Computed values

Compound & Case & Theory & Remark & E$_a$(from adsorbed state, 400 °C) in the Arrhenius rate law [eV] & log10 of the first-order pre-exponential factor for reaction of the adsorbed species in s⁻¹ at 400 °C & log k (base 10, k in s⁻¹) for the surface reaction from the adsorbed state at 400 °C & Decadic logarithm of the reverse reaction rate constant, k in s⁻¹, at 400 °C & log10 of the reaction probability per surface collision at 400 °C \\
\hline
amorphous SiO2 with 4.1 OH per nm² & reaction O-H* + MoCl5 → O-MoCl4* + HCl at a full inhibitor layer of dichlorodimethylsilane (bound by SiMe2Cl2 + H* → SiC2H6Cl* + HCl; 2.8 per nm²), 1.45 nm² cell, gas at 10 Pa & transition-state theory on r2SCAN+rVV10 & not checked against measurements; one patch of a glass that a learned potential made; the slab has a lower form; with estimated vibrations & 1.16 & 10.8 & 2.1 & 7.2 & -11.7 \\